| Compound | Space group | System | lab value | Theory | Remark | Result |
|---|---|---|---|---|---|---|
| cuprostibite (dicopper antimonide) | - | (100) face, 4.0 Å slab | - | GGA-PBEsol | doubtful: it includes the strain energy of another functional's geometry | E_surf 0.9 J/m² |
| lutetium disilicate | C2/m | (110) face, 16.0 Å slab | - | BLYP | doubtful: it includes the strain energy of another functional's geometry | E_surf 0.9 J/m² |
| BiSbSeTe2 | - | neutral Te-on-Bi antisite in a sheet, 20-atom cell | - | GGA-PBEsol | - | vertical distance between the top and bottom atoms 7.118 Å; mean outward NN displacement Δr around the defect 0.027 Å; largest displacement of a host atom 0.365 Å |
| c-zirconium(IV) oxide | - | - | band gap 5.8 eV (cubic fluorite, indirect) | GGA-PBE | - | calculated bandgap 3.3 eV |
| Hf2Ge | - | (101) film, about 8 Å thick | - | GGA-PBEsol | - | DOS within ~0.2 eV of E_F 0.720 states/eV per atom |
| Al2PAs | P-4m2 | - | - | RPBE | - | calculated widest gap in the density of states around E_F 1.304 eV; calculated energy gap between occupied and unoccupied states 1.304 eV |
| GaN | - | (10-10) film, about 14 Å thick, with B for the outermost Ga | - | PBE+D3 | - | ionization potential 5.9 eV |
| copper(I) chromite | C2/m | Co_Cr center, sublattice concentration 1/8 | - | r²SCAN | - | total spin magnetic moment of the cell 3 Bohr magnetons; largest on-site spin moment 2.813 Bohr magnetons |
| gamma-TiCu | - | (101) face, 13.8 Å slab | - | GGA-PBEsol | - | vacuum work function 4.4 eV |
| TiHfNbC3 | P3m1 | N_C center (next to 3 Hf and 3 Nb), 8.33% N substitution | - | GGA-PBEsol | - | cell parameter a 3.150 Å; c lattice constant 7.675 Å; average of the 6 shortest interatomic distances from the doping site 2.264 Å; lattice volume change on a per-atom basis -0.396 % |
| InAlPSb | R3m | (11-20) face, 4.2 Å slab | - | r²SCAN | - | electron affinity (EA) 3.6 eV |
| BiTaTe4 | Pmn21 | - | - | GGA-PBE | - | calculated bandgap 0.0 eV |
| KLiTa2O6 | R3 | - | - | GGA-PBEsol | - | m_e* 0.89 m0 |
| rock-salt potassium hydride | - | (001) face, 16.8 Å slab | - | HSE | doubtful: the cell, or its vacuum, may be too small for this result | calculated bandgap 3.8 eV |
| zinc-blende aluminum monophosphide | F-43m | (110) face, 7.7 Å slab | - | r²SCAN | doubtful: it includes the strain energy of another functional's geometry | E_surf 1.0 J/m² |
| SiO2 | - | (001) film, about 9 Å thick | - | GGA-PBE | - | cell parameter a 7.201 Å; cell length b 7.201 Å; mean nearest-neighbour distance 1.606 Å; vertical distance between the top and bottom atoms 8.113 Å |